{"compound": "Fe2Co3", "space_group": "I4/mmm, #139", "system": "(1 1 0) face", "method": "RPBE", "RPBE ΔE_ads(*H) [eV]": -0.45, "RPBE-calculated adsorption energy E_ads for CH3 [eV]": 0.70, "RPBE-calculated ΔE_ads(H) − ΔE_ads(CH3) [eV]": -1.15}
{"compound": "Zr3GaN", "space_group": "Cmcm, #63", "system": "(0 1 0) face, slab: large", "method": "RPBE", "RPBE ΔE_ads(*H) [eV]": -0.992}
{"compound": "Co2Al", "space_group": "P-3m1, #164", "system": "(11-20) face", "method": "RPBE", "RPBE ΔE_ads(*H) [eV]": -0.587, "RPBE-calculated adsorption energy E_ads for CO [eV]": -1.73, "RPBE-calculated ΔE_ads(H) − ΔE_ads(CO) [eV]": 1.14}
{"compound": "Fe2Co2Al", "space_group": "R-3m, #166", "system": "(01-15) face", "method": "RPBE", "RPBE ΔE_ads(*H) [eV]": -0.53}
{"compound": "BaSbSe2F", "space_group": "P-1, #2", "system": "(0 0 1) face", "method": "RPBE", "RPBE ΔE_ads(*H) [eV]": 0.98}
{"compound": "Ta2Be3", "space_group": "Cmcm, #63", "method": "RPBE", "RPBE ΔE_ads(*H) [eV]": -0.879}
{"compound": "Ni3ZnB2", "space_group": "C2/m, #12", "system": "(0 0 1) face", "method": "RPBE", "RPBE ΔE_ads(*H) [eV]": -0.01}
{"compound": "Mn2CoB2", "space_group": "Cmmm, #65", "system": "(1 1 1) face", "method": "RPBE", "RPBE ΔE_ads(*H) [eV]": -0.645, "RPBE-calculated adsorption energy E_ads for CO [eV]": -1.47, "RPBE-calculated ΔE_ads(H) − ΔE_ads(CO) [eV]": 0.83}
{"compound": "L12 MnNi3", "space_group": "Pm-3m, #221", "system": "(1 1 1) face", "method": "RPBE", "RPBE ΔE_ads(*H) [eV]": -0.51, "RPBE-calculated adsorption energy E_ads for CO [eV]": -1.65, "RPBE-calculated ΔE_ads(H) − ΔE_ads(CO) [eV]": 1.14}
{"compound": "YGe5", "space_group": "Cmcm, #63", "system": "(0 1 0) face", "method": "RPBE", "RPBE ΔE_ads(*H) [eV]": 0.55}
{"compound": "1T-HfTe2", "system": "(0001) face", "method": "RPBE", "RPBE ΔE_ads(*H) [eV]": 1.10, "RPBE ΔE_ads(*N) [eV]": 0.63, "difference in energy of adsorption (H minus N) at the GGA-RPBE level [eV]": 0.472}
{"compound": "CaCu9Ga4", "space_group": "I4/mcm", "system": "(001) surface", "method": "RPBE", "RPBE ΔE_ads(*H) [eV]": -0.027}
{"compound": "HfCu2", "space_group": "I4/mmm, #139", "system": "(1 1 0) face", "method": "RPBE", "RPBE ΔE_ads(*H) [eV]": -0.302}
{"compound": "Rh3Se8", "space_group": "R-3, #148", "system": "(10-11) face", "method": "RPBE", "RPBE ΔE_ads(*H) [eV]": -0.25, "RPBE-calculated adsorption energy E_ads for CO [eV]": -1.12, "RPBE-calculated ΔE_ads(H) − ΔE_ads(CO) [eV]": 0.87}
{"compound": "Ti10Ga3Sb3", "space_group": "Fmm2", "system": "(001) surface, slab: large", "method": "RPBE", "RPBE ΔE_ads(*H) [eV]": -1.07, "RPBE ΔE_ads(*N) [eV]": -2.86, "difference in energy of adsorption (H minus N) at the GGA-RPBE level [eV]": 1.79}
{"compound": "TiCuAl", "space_group": "Amm2, #38", "system": "(1 0 0) face", "method": "RPBE", "RPBE ΔE_ads(*H) [eV]": -0.49}
{"compound": "spinel Co2GeO4", "system": "(1 0 0) face", "method": "RPBE", "remark": "relaxed again into space group I4_122", "RPBE ΔE_ads(*H) [eV]": 0.01, "RPBE ΔE_ads(*Cl) [eV]": 0.45, "difference in energy of adsorption (H minus Cl) at the GGA-RPBE level [eV]": -0.44}
{"compound": "Fe3Ir13", "space_group": "Amm2, #38", "system": "(1 1 1) face", "method": "RPBE", "RPBE ΔE_ads(*H) [eV]": -0.44, "RPBE ΔE_ads(*O) [eV]": 0.13, "difference in energy of adsorption (H minus O) at the GGA-RPBE level [eV]": -0.57}
{"compound": "Ba2TaO4", "space_group": "I4/mmm", "system": "(001) surface", "method": "RPBE", "RPBE ΔE_ads(*H) [eV]": -0.53}
{"compound": "TaCuGe2", "space_group": "P4/nmm", "system": "(001) surface, slab: large", "method": "RPBE", "RPBE ΔE_ads(*H) [eV]": -0.25, "RPBE ΔE_ads(*Cl) [eV]": -0.90, "difference in energy of adsorption (H minus Cl) at the GGA-RPBE level [eV]": 0.65}
{"compound": "MnIr2", "space_group": "Cmcm", "system": "(001) surface, slab: large", "method": "RPBE", "RPBE ΔE_ads(*H) [eV]": -0.50, "RPBE ΔE_ads(*S) [eV]": -1.947, "difference in energy of adsorption (H minus S) at the GGA-RPBE level [eV]": 1.45}
{"compound": "TiGa4C4", "space_group": "P-3m1", "system": "(0001) surface", "method": "RPBE", "RPBE ΔE_ads(*H) [eV]": -0.26}
{"compound": "Hf5N4", "space_group": "I4/m, #87", "system": "(0 0 1) face, slab: large", "method": "RPBE", "RPBE ΔE_ads(*H) [eV]": -0.39}
{"compound": "Fe5Ge", "space_group": "P-3m1", "system": "(0001) surface", "method": "RPBE", "RPBE ΔE_ads(*H) [eV]": -0.35, "RPBE-calculated adsorption energy E_ads for CO [eV]": -1.16, "RPBE-calculated ΔE_ads(H) − ΔE_ads(CO) [eV]": 0.81}
{"compound": "ZrPd5Si", "space_group": "P4/mmm", "method": "RPBE", "remark": "−0.53 eV on another face", "RPBE ΔE_ads(*H) [eV]": -0.30}
{"compound": "Au9Sn", "space_group": "C2/m, #12", "system": "(3 1 -1) face", "method": "RPBE", "RPBE ΔE_ads(*H) [eV]": 0.24, "RPBE-calculated adsorption energy E_ads for OH [eV]": 0.50, "RPBE-calculated ΔE_ads(H) − ΔE_ads(OH) [eV]": -0.26}
{"compound": "Ba2RuO3", "space_group": "Immm, #71", "system": "(0 0 1) face", "method": "RPBE", "RPBE ΔE_ads(*H) [eV]": 0.18, "RPBE-calculated adsorption energy E_ads for CH3 [eV]": 1.53, "RPBE-calculated ΔE_ads(H) − ΔE_ads(CH3) [eV]": -1.35}
{"compound": "AgAu2InSb2", "space_group": "Cmcm, #63", "system": "(1 0 0) face", "method": "RPBE", "remark": "relaxed again to a volume 8% larger than its try's", "RPBE ΔE_ads(*H) [eV]": 0.31, "RPBE ΔE_ads(*S) [eV]": 0.10, "difference in energy of adsorption (H minus S) at the GGA-RPBE level [eV]": 0.21}
{"compound": "Cu5Si2", "space_group": "Cmcm, #63", "system": "(1 9 1) face", "method": "RPBE", "RPBE ΔE_ads(*H) [eV]": -0.156}
{"compound": "CaNd5In3", "space_group": "P-62m, #189", "system": "(10-10) face", "method": "RPBE", "RPBE ΔE_ads(*H) [eV]": -0.96, "RPBE-calculated adsorption energy E_ads for OH [eV]": -2.47, "RPBE-calculated ΔE_ads(H) − ΔE_ads(OH) [eV]": 1.51}
{"compound": "L12 Mn3Ge", "system": "(1 1 1) face", "method": "RPBE", "remark": "relaxed again into space group P4mm", "RPBE ΔE_ads(*H) [eV]": -0.75, "RPBE ΔE_ads(*N) [eV]": -1.00, "difference in energy of adsorption (H minus N) at the GGA-RPBE level [eV]": 0.247}
{"compound": "Li2RuO3", "space_group": "C2/m", "system": "(10-1) surface", "method": "RPBE", "RPBE ΔE_ads(*H) [eV]": -0.50, "RPBE-calculated adsorption energy E_ads for CH3 [eV]": 0.84, "RPBE-calculated ΔE_ads(H) − ΔE_ads(CH3) [eV]": -1.34}